Simulation summary

compound	space group	system	functional	remark	result
freestanding rutile-type TiO2 (P42/mnm) nanosheet with (110) faces and a thickness of 4 cation layers	-	2×1 surface unit cell, area 38 Å², H2O adsorbed on both sides, 1 on each	PBEsol on r2SCAN+rVV10 geometries	the same calculation in r2SCAN+rVV10 missed its lab check	E_surf (mean of both faces, relative to the crystal and free H2O at 0 K) 0.17 J/m²; E_ads per H2O on the clean slab (negative if exothermic) -0.832 eV
pair of neutral Cr and Ga atoms in vacuum	-	lowest electronic state found, head-on collision, vs. center-of-mass energy	scalar-relativistic ωB97M-V	not checked against measurements	distance of closest approach r_0 at E = 1000 eV 0.530 Å; distance of closest approach r_0 at E = 3000 eV 0.3741 Å
monoclinic HfO2	P21/c, monoclinic	yttrium-for-hafnium substitution, net spin moment: 2 μB for charge +1, 1 μB for charge 0	HISS	the same atoms are lower as another defect; such values missed their lab check	effective phonon energy ħΩ in charge state +1, along the +1/0 configuration coordinate 26 meV; relaxation energy in charge state 0, from the equilibrium geometry of charge state +1 1.30 eV; Huang–Rhys factor S for relaxation in charge state 0 from the geometry of charge state +1 40; effective phonon energy ħΩ in charge state 0, along the +1/0 configuration coordinate 28 meV
oxygen interstitial in a-In2O3	-	at a site where it rests at charge 0 as a peroxide ion, with O bonded to In at 2.13 Å, and O bonded to In at 2.11 Å, In at 2.17 Å, Fermi level at the conduction band minimum, against ½O2	DD-PBE0	a learned potential made the glass; not checked against measurements, and a related check on crystals missed; a single hole may be bound too weakly; one site in one model; includes a lasting rearrangement of the glass	formation energy at charge -1 0.47 eV